Computed values

r2SCAN+rVV10 run on MoCl5 on unpassivated, bare Cu(100), coverage 0.99 per nm², intact finished: deformation energy of the surface = 0.12 eV, deformation energy of the adsorbate = 1.95 eV, interaction energy of the deformed adsorbate and surface = -6.51 eV, nonlocal dispersion term of the adsorption energy = -0.76 eV, zero-point energy change on adsorption = 0.00 eV, highest harmonic wavenumber of the adsorbate = 372 cm-1
r2SCAN+rVV10 run on ZnEt2 adsorbed on bare Ge(111), with adatoms and rest atoms (2×2), coverage 0.60 per nm², intact (remark: at best metastable, as a reacted form is lower in r2SCAN+rVV10) finished: deformation energy of the surface = 0.01 eV, deformation energy of the adsorbate = 0.09 eV, interaction energy of the deformed adsorbate and surface = -0.80 eV, nonlocal dispersion term of the adsorption energy = -0.37 eV